{"formula": "monoclinic ordered CaI1.25Br0.75", "sg": "Cm", "xc": "PET-OMat-S (machine-learned potential)", "transverse speed of sound in a polycrystal [km/s]": 1.391, "elastic Debye temperature [K]": 134.2}
{"formula": "cubic Sn3PbSe4", "sg": "Pm-3m", "xc": "vdW-DF2", "volume [Å³/atom]": 32.5}